According to r²SCAN, WAl5 in C2/c, #15 has a unit-cell edge length a of 8.481 Å, a lattice parameter b of 4.895 Å and a lattice constant c of 9.188 Å.

At the r²SCAN level, P_N (next to 3 Al and 3 In) in Sc2InAlN4 in R3m, #160 (1-in-16 replacement) shows a unit-cell edge length a of 3.191 Å, a lattice constant c of 31.07 Å, a mean dopant-site bond length (CN = 6) of 2.394 Å and a change in average atomic volume of 4.590 %.

According to r²SCAN, Mn substituting for Co (site 1 of 7) in Ru5Co7 in P3m1 (14.3% Mn) has a unit-cell edge length a of 2.642 Å, a lattice constant c of 24.49 Å, a mean dopant-site bond length (CN = 12) of 2.627 Å and a change in average atomic volume of 2.014 %.

According to r²SCAN, Te_Se (site 1 of 3) in La8As3Se5 in R-3m, #166 (1-in-10 replacement) has a unit-cell edge length a of 8.707 Å, a lattice constant c of 21.46 Å, a mean dopant-site bond length (CN = 6) of 3.185 Å and a change in average atomic volume of 1.224 %.

According to r²SCAN, Y3Rh4In7 in P-1, #2 has a unit-cell edge length a of 4.417 Å, a lattice parameter b of 8.367 Å and a lattice constant c of 9.111 Å.

According to GGA-PBEsol, Ga3Al2N2As3 in Cm, #8 has a unit-cell edge length a of 19.05 Å, a lattice parameter b of 3.641 Å and a lattice constant c of 5.125 Å.

According to HSE, Pb substituting for Bi (site 2 of 2) in CsBi2Br7 in P-1 (1 in 8) has a unit-cell edge length a of 7.859 Å, a lattice parameter b of 9.930 Å, a lattice constant c of 10.75 Å, a mean dopant-site bond length (CN = 6) of 2.889 Å and a change in average atomic volume of -0.203 %.

At the r²SCAN level, Ta_Ti in Ruddlesden-Popper distrontium titanate in I4/mmm, #139 (1-in-9 replacement) shows a unit-cell edge length a of 3.908 Å, a lattice constant c of 12.57 Å, a mean dopant-site bond length (CN = 6) of 1.974 Å and a change in average atomic volume of 0.945 %.

At the r²SCAN level, Hf substituting for Y (site 1 of 2) in LaY4In5 in P4/mmm (1 in 16) shows a unit-cell edge length a of 3.743 Å, a lattice constant c of 19.29 Å, a mean dopant-site bond length (CN = 8) of 3.111 Å and a change in average atomic volume of -1.100 %.

According to GGA-PBEsol, As_Te (5-fold site) in a sheet of InSbTe2 (1-in-16 replacement) has a unit-cell edge length a of 4.383 Å, a lattice parameter b of 4.409 Å, a distance between the outermost atomic planes of 9.275 Å, a mean dopant-site bond length (CN = 5) of 2.866 Å and a ΔA_atom/A_atom of -1.251 %.

At the GGA-PBEsol level, Hf5MnSb2 in C2/c shows a unit-cell edge length a of 12.14 Å, a lattice parameter b of 10.83 Å and a lattice constant c of 5.481 Å.

According to r²SCAN, As_Si in Ag2ZnSiO4 in Pc, #7 (1-in-4 replacement) has a unit-cell edge length a of 5.497 Å, a lattice parameter b of 5.505 Å, a lattice constant c of 8.862 Å, a mean dopant-site bond length (CN = 4) of 1.705 Å and a change in average atomic volume of 2.580 %.

At the r²SCAN level, Mn substituting for Ru in Ti3Ru2Fe in P4/mmm (12.5% Mn) shows a unit-cell edge length a of 3.025 Å, a lattice constant c of 9.056 Å, a mean dopant-site bond length (CN = 8) of 2.603 Å and a change in average atomic volume of -0.842 %.

At the r²SCAN+D3(BJ) level, Cu2HfSe3 in P21/m, #11 shows a unit-cell edge length a of 6.984 Å, a lattice parameter b of 3.741 Å, a lattice constant c of 9.925 Å, a volumetric mass density of 7.080 g/cm³, an average nearest-neighbor distance ⟨dNN⟩ of 2.462 Å and an angle β between the conventional lattice vectors a and c of 101.0 deg.

According to HSE, reznitskyite (CaMgVO4F) has a unit-cell edge length a of 6.779 Å, a lattice parameter b of 8.967 Å and a lattice constant c of 7.159 Å.

At the r²SCAN level, N_O in infinite-layer SrCuO2 (1-in-16 replacement) shows a unit-cell edge length a of 3.902 Å, a lattice constant c of 3.472 Å, a mean dopant-site bond length (CN = 2) of 1.887 Å and a change in average atomic volume of 0.468 %.

According to r²SCAN, Ga substituting for Zn in Y6RhZn in C2/m (1 in 4) has a unit-cell edge length a of 6.967 Å, a lattice parameter b of 6.965 Å, a lattice constant c of 9.758 Å, a mean dopant-site bond length (CN = 8) of 3.011 Å and a change in average atomic volume of 0.225 %.

According to r²SCAN, W_Nb (15-fold site) in Nb6Zn7 in R-3m, #166 (1-in-24 replacement) has a unit-cell edge length a of 5.042 Å, a lattice constant c of 27.23 Å, a mean dopant-site bond length (CN = 15) of 2.981 Å and a change in average atomic volume of -0.423 %.

According to GGA-PBEsol, Ca3Cu2Al7 in C2/m, #12 has a unit-cell edge length a of 9.590 Å, a lattice parameter b of 5.536 Å and a lattice constant c of 9.081 Å.

At the r²SCAN level, I substituting for Te in Zr6RuTe2 in P31m (1 in 6) shows a unit-cell edge length a of 7.882 Å, a lattice constant c of 3.630 Å, a mean dopant-site bond length (CN = 9) of 3.028 Å and a change in average atomic volume of 0.103 %.

According to r²SCAN+D3(BJ), Ga3AlSe3S in P3m1 has a unit-cell edge length a of 3.707 Å and a lattice constant c of 32.04 Å.

At the GGA-PBEsol level, Sr2PdZn3Ga4 in C222 shows a unit-cell edge length a of 6.169 Å, a lattice parameter b of 6.190 Å and a lattice constant c of 10.34 Å.

At the GGA-PBEsol level, Bi substituting for Te in Mg2CdHgTe4 in I-4 (1 in 16) shows a unit-cell edge length a of 6.456 Å, a lattice constant c of 13.07 Å, a mean dopant-site bond length (CN = 4) of 2.859 Å and a change in average atomic volume of 0.485 %.

At the GGA-PBEsol level, UPbO4 in Pbcm shows a unit-cell edge length a of 5.556 Å, a lattice parameter b of 7.936 Å and a lattice constant c of 8.189 Å.